At the r2SCAN+rVV10 level, Ba1 Pd1 Sb1 Sn1 [Cmcm] shows a Pd quadrupolar coupling magnitude of 9.36 MHz, a position of the highest-frequency peak in the palladium NQR spectrum of 2.81 MHz, a V_zz(Sn) of -13.4 ×10²¹ V/m², a tin electric field gradient (EFG) asymmetry parameter of 0.28, a V_zz(Sb) of -31.4 ×10²¹ V/m² and an antimony electric field gradient (EFG) asymmetry parameter of 0.76.
According to r²SCAN, Mn1 Sc2 Zn6 [P-3m1] has a Mn quadrupolar coupling magnitude of 4.51 MHz, a position of the highest-frequency peak in the manganese NQR spectrum of 1.35 MHz, a V_zz(Zn) of -1.39 ×10²¹ V/m², a zinc electric field gradient (EFG) asymmetry parameter of 0.87, a Zn quadrupolar coupling magnitude of 4.09 MHz and a position of the highest-frequency peak in the zinc NQR spectrum of 1.11 MHz.
At the r²SCAN level, Ge1 Nb6 Ta1 [R-3m] shows a Ge quadrupolar coupling magnitude of 9.27 MHz and a position of the highest-frequency peak in the germanium NQR spectrum of 1.54 MHz.
According to r2SCAN+rVV10, Bi1 In2 [Fmmm] has a Bi quadrupolar coupling magnitude of 253 MHz and a position of the highest-frequency peak in the bismuth NQR spectrum of 41.9 MHz.
According to r²SCAN, Ge2 Hf1 [P6222] has a Ge quadrupolar coupling magnitude of 45.2 MHz and a position of the highest-frequency peak in the germanium NQR spectrum of 7.29 MHz.
According to r²SCAN, Cu1 Ge1 Pt2 [Fmmm] has a Ge quadrupolar coupling magnitude of 3.57 MHz and a position of the highest-frequency peak in the germanium NQR spectrum of 0.561 MHz.
At the r²SCAN level, Al2 Co1 La8 [C2/m] shows an Al quadrupolar coupling magnitude of 4.06 MHz and a position of the highest-frequency peak in the aluminum NQR spectrum of 1.11 MHz.
According to r²SCAN, Ba6 Ge2 N1 [P21/c] has a N quadrupolar coupling magnitude of 0.243 MHz and a position of the highest-frequency peak in the nitrogen NQR spectrum of 0.235 MHz.
At the r²SCAN level, Cr1 Mo1 Ta4 [P4/mmm] shows a Cr quadrupolar coupling magnitude of 0.763 MHz and a position of the highest-frequency peak in the chromium NQR spectrum of 0.382 MHz.
According to r²SCAN, As1 Cr1 Pd5 [P4/mmm] has an As quadrupolar coupling magnitude of 13.2 MHz and a position of the highest-frequency peak in the arsenic NQR spectrum of 6.60 MHz.
According to r²SCAN, Al1 Cu2 In1 Se4 [I-4] has an Al quadrupolar coupling magnitude of 0.603 MHz, a position of the highest-frequency peak in the aluminum NQR spectrum of 0.181 MHz, a V_zz(Se) of -12.8 ×10²¹ V/m² and a selenium electric field gradient (EFG) asymmetry parameter of 0.87.
At the r²SCAN level, MnNiAl2 [P4/mmm] shows a Ni quadrupolar coupling magnitude of 5.43 MHz, a position of the highest-frequency peak in the nickel NQR spectrum of 2.72 MHz, a V_zz(Al) of -0.39 ×10²¹ V/m², an aluminum electric field gradient (EFG) asymmetry parameter of 0.00, an Al quadrupolar coupling magnitude of 1.37 MHz and a position of the highest-frequency peak in the aluminum NQR spectrum of 0.410 MHz.
According to r²SCAN, Bi1 Ca2 H1 [P4/nmm] has a H quadrupolar coupling magnitude of 0.0009 MHz and a position of the highest-frequency peak in the hydrogen NQR spectrum of 0.0006 MHz.
According to r²SCAN, Pd5 S1 Sc1 [P4/mmm] has a S quadrupolar coupling magnitude of 5.36 MHz and a position of the highest-frequency peak in the sulfur NQR spectrum of 2.68 MHz.
According to r²SCAN, Pt1 Zn1 Zr2 [P4/mmm] has a Zn quadrupolar coupling magnitude of 5.90 MHz and a position of the highest-frequency peak in the zinc NQR spectrum of 1.77 MHz.
At the r²SCAN level, Ca1 Mn1 O1 S1 [P63mc] shows a Mn quadrupolar coupling magnitude of 55.6 MHz, a position of the highest-frequency peak in the manganese NQR spectrum of 16.6 MHz, a V_zz(O) of 1.84 ×10²¹ V/m², an oxygen electric field gradient (EFG) asymmetry parameter of 0.07, an O quadrupolar coupling magnitude of 1.14 MHz and a position of the highest-frequency peak in the oxygen NQR spectrum of 0.341 MHz.